Computed values

1. Cu₄HfZn₄ in I4/mmm, #139, (100) surface, 12.6 Å film: DFT-r2SCAN surface energy 1.62 J/m²
2. NpN in Fm-3m, (001) surface, 4.8 Å film: DFT-r2SCAN (remark: doubtful: it includes the strain energy of another functional's geometry) surface energy 1.03 J/m²
3. In₂O₇Ti₂ in C2/m, #12, (110) surface, 5.2 Å film: DFT-HSE06 surface energy 0.89 J/m²
4. CrH₆Rb₃ in Fm3̄m, #225, (110) surface, 12.3 Å film: DFT-r2SCAN surface energy 0.35 J/m²
5. CoNi₃Pt₂ in P3m1, #156, (112̄0) surface, 7.9 Å film: PET-OMat-S (machine-learned potential) surface energy 2.19 J/m²
6. LiRhSe₂ in P3̄m1, #164, (101̄0) surface, 6.5 Å film: N12 surface energy 0.67 J/m²
7. In₂MgRh in Cmcm, #63, (001) surface, 8.4 Å film: DFT-PBEsol surface energy 1.10 J/m²
8. RuTlF6 in R-3m, (11-20) surface, 7.7 Å film: SevenNet-0 (machine-learned potential) surface energy 0.07 J/m²
9. Hf₂N₅TiZr₂ in I4mm, #107, (110) surface, 9.0 Å film: PET-OMat-S (machine-learned potential) surface energy 1.09 J/m²
10. CuMg₃Sc₄ in P4/mmm, #123, (110) surface, 4.6 Å film: DFT-r2SCAN surface energy 1.13 J/m²
11. FeIr2Ni8 in C2/m, (110) surface, 3.4 Å film: DFT-PBEsol surface energy 2.92 J/m²
12. Rh₃Ta₂ in Fdd2, #43, (010) surface, 13.1 Å film: r2SCAN+SOC (remark: doubtful: it includes the strain energy of another functional's geometry) surface energy 2.90 J/m²
13. AsCNbZr in P3̄m1, #164, (112̄0) surface, 8.4 Å film: BEEF-vdW (remark: doubtful: it includes the strain energy of another functional's geometry) surface energy 2.21 J/m²
14. PtNi3 in R-3m, (11-20) surface, 7.8 Å film: DFT-PBEsol surface energy 2.36 J/m²
15. YCo4Sn6 in I-42m, (001) surface, 13.9 Å film: MACE-MPA-0 (machine-learned potential) surface energy 1.01 J/m²
16. CsCdBiBr6 in P312, (11-20) surface, 3.6 Å film: r2SCAN+D3(BJ)-ATM+SOC (remark: doubtful: it includes the strain energy of another functional's geometry) surface energy 0.18 J/m²
17. Co₃Fe₂Ni₄ in C2/m, #12, (100) surface, 10.0 Å film: HISS (remark: doubtful: it includes the strain energy of another functional's geometry) surface energy 1.40 J/m²
18. O₄SnZr in C2/c, #15, (001) surface, 3.8 Å film: DFT-r2SCAN surface energy 1.02 J/m²
19. GaPdZr₂ in P4/mmm, #123, (110) surface, 10.7 Å film: DFT (LDA) (remark: doubtful: it includes the strain energy of another functional's geometry) surface energy 1.82 J/m²
20. Al₂BaS₄ in P4/nbm, #125, (100) surface, 3.8 Å film: DFT-HSE06 surface energy 0.24 J/m²
21. LaS₂Y in R3̄m, #166, (112̄0) surface, 5.9 Å film: DFT-PBEsol surface energy 1.14 J/m²
22. Co₄Ni₃Pd in C2/m, #12, (010) surface, 3.8 Å film: EAM (force field) surface energy 2.10 J/m²
23. CGe₂Mo₂Y₂ in C2/m, #12, (100) surface, 4.6 Å film: DFT-HSE06 (remark: doubtful: it includes the strain energy of another functional's geometry) surface energy 2.39 J/m²
24. Pd₂Y₃ in P4/mbm, #127, (100) surface, 11.5 Å film: DFT-PBEsol surface energy 1.29 J/m²